Simulation summary

Q: What does r²SCAN give for ordered In$_{0.125}$Al$_{0.875}$P$_{0.25}$As$_{0.75}$ (Pm)?
A: The a is 6.956 Å, the b is 4.018 Å and the c-axis lattice parameter is 13.31 Å.

Task: estimate the B3LYP result for In8Se5S3 (Cm).
Answer: calculated energy gap 1.65 eV

Q: What does GGA-PBEsol give for Ru$_2$O$_5$ (C2/m)?
A: The DOS near E$_F$ (about ±0.4 eV) is 0.478 states/eV per atom.

Q: What does PBEsol+SOC give for the (10$\bar{1}$0) surface of Hg$_2$U (P6/mmm) (13.2 Å film) (remark: doubtful: the reference from which the result counts may be unsound)?
A: The surface energy per unit area is 1.12 J m-2.